With PBE, we obtain for ScYTa₂O₈ [C2] a V/N of 11.9 Å^3/atom.
With PET-OMAD-S (machine-learned potential), we obtain for ordered GeSe₀.₂Te₀.₈ [R3m] an elastic tensor component C11 of 49.68 GPa, an elastic tensor component C12 of 61.99 GPa, an elastic tensor component C13 of 2.87 GPa, an elastic tensor component C33 of 24.10 GPa and an elastic tensor component C44 of 15.12 GPa.